Calculated properties

Task: estimate the r2SCAN meta-GGA result for Mo2Rh6Pt (space group Fmmm).
Answer: hyperbolic spectral bandwidth Δ(ħω) 0.00 eV and average interband dielectric loss factor ε″ over the 800–2500 nm band 96

Q: What does r2SCAN meta-GGA give for La2RhPd3Ga4 (space group P-4m2) (remark: metallic, and in good metals electrons carry most of the heat)?
A: The Pugh's ductility index (B/G) is 4.45, the v_l is 4.16 km/s, the transverse sound velocity is 1.73 km/s, the mean sound velocity v_m is 1.96 km/s, the characteristic Debye temperature Θ is 217 K and the κ_min is 0.59 W/(m K).

Q: What does r2SCAN+U give for In2CrF6 (space group P-1)?
A: The formation enthalpy is -2.56 eV per atom.

Q: What does r2SCAN+rVV10 give for AgGa5Te8 (space group C2)?
A: The dE_g/dP is 12.1 meV/GPa, the computed volume deformation potential of the band gap a_V is -0.43 eV, the computed rate of change of the minimum vertical gap with the natural logarithm of volume is -0.43 eV and the bulk modulus (K) is 35.3 GPa.

Q: What does r2SCAN meta-GGA give for ordered Zr0.1875Ti0.8125 (space group Amm2)?
A: The unscreened plasma energy of the conduction electrons is 3.17 eV, the minimum unscreened ħω_p over polarizations is 3.03 eV, the lowest plasmon energy ħω_pl is 9.32 eV, the localized surface plasmon resonance quality factor −ε_1/ε_2 at 633 nm is 0.06, the solar absorptance at zero transmittance is 38 % and the visible light transmittance of a 10 nm film is 16 %.

Task: estimate the r2SCAN+rVV10 result for BaY2Se4 (space group Cmcm).
Answer: elastic stiffness constant C11 108 GPa, elastic stiffness constant C12 38.7 GPa, elastic stiffness constant C13 32.9 GPa, elastic stiffness constant C22 82.9 GPa, elastic stiffness constant C23 46.4 GPa and elastic stiffness constant C33 85.5 GPa

Q: What does r2SCAN meta-GGA give for Ta2NbMo5 (space group I4/mmm)?
A: The hyperbolic spectral bandwidth Δ(ħω) is 0.00 eV and the average interband dielectric loss factor ε″ over the 800–2500 nm band is 33.

Task: estimate the r2SCAN with spin–orbit coupling result for Ag2ICl (space group I-42d).
Answer: split-off energy Δ_so 0.28 eV, spin splitting ΔE_VB 0.00 meV, coefficient α of the SOC-induced valence-band spin splitting 0.07 eV Å and conduction-electron spin splitting 0.00 meV

Task: estimate the r2SCAN+rVV10 result for Cs3Nd2SmS6 (space group C2/m).
Answer: d_NN(Sm–S) 2.83 Å, d_NN(Nd–S) 2.86 Å and d_NN(Cs–S) 3.48 Å

Q: What does r2SCAN meta-GGA give for tin-119 Mössbauer spectra of Ba2Pd4In3Sn (space group P-4m2)?
A: The δ_IS (Sn, rel. to CaSnO3 or SnO2) is 1.95 mm/s, the Sn Mössbauer ΔE_Q is 0.55 mm/s, the electric field gradient V_zz at Sn is -6.66 ×10²¹ V/m² and the tin electric field gradient (EFG) asymmetry parameter is 0.00.

Task: estimate the r2SCAN meta-GGA result for Mn4Pt15Ga (space group P4/mmm).
Answer: Drude plasma energy ħΩ_p 4.69 eV, Fermi-surface rms average of v_F 4.11 ×10⁵ m/s, ρ·λ 10.2 ×10⁻¹⁶ Ω m², minimum plasma energy ħω_p 4.24 eV, highest plasma frequency ω_p in any direction 4.90 eV and ρλ product along the best axis 9.39 ×10⁻¹⁶ Ω m²

Q: What does r2SCAN+U give for Mg30ZnNiO32 (space group P4/mmm)?
A: The Pugh's ductility index (B/G) is 1.28, the v_l is 9.51 km/s, the transverse sound velocity is 5.88 km/s, the mean sound velocity v_m is 6.49 km/s, the characteristic Debye temperature Θ is 919 K and the κ_min is 2.7 W/(m K).